{"formula": "CaCdCs2I6(10-10) slab", "sg": "P-3m1", "case": "slab thickness = 21.4 Å", "xc": "TASK", "electron affinity [eV]": 2.07}
{"formula": "ordered Cd0.5Hg0.5Te(110) slab", "sg": "I-42d", "case": "slab thickness = 11.5 Å", "xc": "BLYP", "electron affinity [eV]": 3.85}
{"formula": "hexagonal diamond Si(10-11) slab", "sg": "P63/mmc", "case": "d_slab = 7.3 Å, hydrogen termination", "xc": "TASK", "electron affinity [eV]": 3.28}
{"formula": "PbFCl-type BiBrO", "case": "2D sheet, 3 ML", "xc": "DFT-LDA", "electron affinity [eV]": 5.08}
{"formula": "CN2O2Y2(11-20) slab", "sg": "P-3m1", "case": "slab thickness = 9.2 Å", "xc": "r²SCAN+rVV10", "electron affinity [eV]": 1.28}
{"formula": "As2Sr3(0001) slab", "sg": "P-3m1", "case": "slab thickness = 13.5 Å", "xc": "TASK", "electron affinity [eV]": 0.70}
{"formula": "F3Sn(001) slab", "sg": "Fm-3m", "case": "slab thickness = 4.3 Å", "xc": "HSE", "electron affinity [eV]": 4.36}
{"formula": "BiS6Sc3(010) slab", "sg": "P21/m", "case": "slab thickness = 3.8 Å", "xc": "HSE", "electron affinity [eV]": 3.72}
{"formula": "Hf2MgO5(001) slab", "sg": "Cmcm", "case": "slab thickness = 10.4 Å", "xc": "GGA-PBEsol", "electron affinity [eV]": 1.87}
{"formula": "CdPb5S6(10-10) slab", "sg": "P-3m1", "case": "slab thickness = 7.1 Å", "xc": "GGA-PBEsol", "electron affinity [eV]": 4.16}
{"formula": "CaNi2O5(100) slab", "sg": "Pmmn", "case": "slab thickness = 3.6 Å", "xc": "HSE", "electron affinity [eV]": 3.80}
{"formula": "Rb2Li2PbO4", "sg": "C2/m", "case": "(010) surface, 6.9 Å film", "xc": "EV93", "electron affinity [eV]": 2.62}
{"formula": "B2CS(110) slab", "sg": "I-42d", "case": "slab thickness = 10.2 Å", "xc": "HSE", "electron affinity [eV]": 4.16}
{"formula": "ScInZnSe3", "sg": "P21/m", "case": "(010) surface, 3.9 Å film", "xc": "HSEsol", "electron affinity [eV]": 3.41}
{"formula": "AsO6PtTl(11-20) slab", "sg": "P312", "case": "slab thickness = 7.6 Å", "xc": "DFT-LDA", "electron affinity [eV]": 6.74}
{"formula": "Li5ReN4", "sg": "Pmmn", "case": "(010) surface, 13.4 Å film", "xc": "HSE", "electron affinity [eV]": 1.36}